{"compound": "Co8N", "space_group": "Fm-3m", "system": "(111) surface, 12.3 Å film", "method": "HISS", "computed E_gap [eV]": 0.00}
{"compound": "MgNbCo2 (110) surface", "space_group": "No. 225", "system": "10.6 Å film", "method": "r2SCAN", "total magnetic moment per atom [Bohr magnetons per atom]": 0.37}
{"compound": "CaAg3In (100) surface", "space_group": "No. 107", "system": "6.2 Å film", "method": "r²SCAN+SOC", "remark": "doubtful: it includes the strain energy of another functional's geometry", "surface formation energy [J/m2]": 0.83}
{"compound": "elpasolite K2NaCrF6 (110) surface", "system": "8.8 Å film", "method": "MACE-MPA-0 (machine-learned potential)", "surface formation energy [J/m2]": 0.53}
{"compound": "Ca9In4N", "space_group": "P-1", "system": "neutral In vacancy, 28-atom cell, from the pure elements", "method": "HSE06", "remark": "doubtful: it includes the strain energy of another functional's geometry", "E_f [eV]": 1.27}
{"compound": "MgLu2TiO6", "space_group": "P21/c", "system": "neutral Ti vacancy, 40-atom cell", "method": "r2SCAN", "M_tot per cell [μB]": 4, "maximum local spin moment [μB]": 0.664}
{"compound": "ordered InAs0.4Sb0.6 (100) surface", "space_group": "No. 12", "system": "11.9 Å film", "method": "LDA", "E_vac − EF [eV]": 4.50}
{"compound": "Cs2AlHF4", "space_group": "No. 123", "method": "LDA", "remark": "doubtful: it includes the strain energy of another functional's geometry", "formation energy from the elements [eV per atom]": -2.80}
{"compound": "Cu3Nb2O8", "space_group": "No. 2", "system": "point defect Mo_Nb, 1 in 4", "method": "r2SCAN", "remark": "not the ground state", "M_tot per cell [μB]": 5, "maximum local spin moment [μB]": 0.661}
{"compound": "CaMg2Rh", "space_group": "Pnma", "system": "neutral Rh vacancy, 32-atom cell, from the pure elements", "method": "HSE06", "remark": "doubtful: it includes the strain energy of another functional's geometry", "E_f [eV]": 1.91}
{"compound": "LiAg5Sc2Bi4", "space_group": "No. 12", "method": "PBEsol", "mean interatomic distance between lithium and its 7 nearest neighbouring atoms [Å]": 2.867, "mean interatomic distance between silver and its 7 nearest neighbouring atoms [Å]": 2.880}
{"compound": "La2ZnCrO6", "space_group": "No. 148", "system": "point defect v_Cr⁰, 40-atom cell", "method": "PBEsol", "M_tot per cell [μB]": 2, "maximum local spin moment [μB]": 0.663}
{"compound": "TaNb2VN4", "space_group": "No. 156", "system": "point defect Va_V⁰, 32-atom cell", "method": "r²SCAN+D3(BJ)-ATM", "near-Fermi-level density of states (DOS, window half-width ≈ 0.4 eV) [states/eV per atom]": 0.280, "spin polarization around the Fermi energy [%]": 36.10, "M_tot per cell [μB]": 1.624, "maximum local spin moment [μB]": 0.583}
{"compound": "ordered WS1.5Te0.5", "space_group": "No. 12", "system": "2D slab, 1 layer", "method": "BEEF-vdW", "conduction-band effective mass [m₀]": 0.45}
{"compound": "ScPd2Ga (10-10) surface", "space_group": "No. 194", "system": "11.1 Å film", "method": "r²SCAN+SOC", "near-Fermi-level density of states (DOS, window half-width ≈ 0.2 eV) [states/eV per atom]": 0.626}
{"compound": "YAuAgAl", "space_group": "No. 216", "system": "point defect Au_Al⁰, 32-atom cell", "method": "LDA", "near-Fermi-level density of states (DOS, window half-width ≈ 0.4 eV) [states/eV per atom]": 0.420}